Calculated properties

Sc3Ge4 in Cmcm by r²SCAN+rVV10 → density 5.37 g/cm³, energy above competing phases 20 meV/atom, cohesive energy 4.90 eV/atom, states at Fermi level 0.29 per eV per atom